amorphous 36Ta2O5·35Al2O3·29La2O3 / a learned potential / density (d): 6.092 g/cm^3 / number density n: 72.55 atoms/nm³ / average cation coordination number: 5.846
amorphous 93TiO2·7Ta2O5 / r2SCAN (remark: a learned potential made the glass) / ε(0): 30.7
amorphous Si53Al25P22 oxide / r2SCAN with HSE06's shift (remark: a learned potential made the glass) / calculated Tauc optical gap: 7.21 eV / refractive index at a wavelength of 633 nm: 1.496
amorphous 52.6SnO2·16.7Al2O3·11.5In2O3·19.2ZnO / r2SCAN with HSE06's shift (remark: a learned potential made the glass) / refractive index at a wavelength of 633 nm: 1.983
amorphous Si88La12 oxynitride with 20% N / r2SCAN (remark: a learned potential made the glass) / ΔEf: -2.575 eV per atom
amorphous 90.7HfO2·9.3La2O3 / r2SCAN+rVV10 (remark: a learned potential made the glass) / mass per unit volume: 8.866 g/cm^3 / modulus of elasticity: 138 GPa / average cation coordination number: 6.56 / mean bond length: 2.187 Å / energy of formation: -3.75 eV per atom
Mo78Cu17Si5 glass / r2SCAN (remark: a learned potential made the glass) / mass per unit volume: 9.523 g/cm^3 / average coordination number: 12.6 / mean bond length: 2.810 Å / energy of formation: 0.284 eV per atom
amorphous 80.2SiO2·19.8B2O3 / r2SCAN (remark: a learned potential made the glass) / ε(0): 3.59
amorphous Ge18Te66Se16 / r2SCAN+rVV10 (remark: a learned potential made the glass) / mass per unit volume: 5.207 g/cm^3 / modulus of elasticity: 16.9 GPa / average coordination number: 2.49 / mean bond length: 2.656 Å / energy of formation: 0.0313 eV per atom
amorphous 44SiO2·18.7La2O3·14.7Al2O3·22.7SrO / r2SCAN+rVV10 (remark: a learned potential made the glass) / mass per unit volume: 4.093 g/cm^3 / modulus of elasticity: 74.2 GPa / average cation coordination number: 5.28 / mean bond length: 2.170 Å / energy of formation: -3.35 eV per atom
amorphous 57.4SnO2·20.5SiO2·19.5MgO·2.6Ga2O3 / r2SCAN with HSE06's shift (remark: a learned potential made the glass) / refractive index at a wavelength of 633 nm: 1.897
amorphous 56.1HfO2·23Al2O3·20.9Ta2O5 / r2SCAN+rVV10 (remark: a learned potential made the glass) / mass per unit volume: 7.540 g/cm^3 / modulus of elasticity: 139 GPa / average cation coordination number: 5.76 / mean bond length: 1.997 Å / energy of formation: -3.36 eV per atom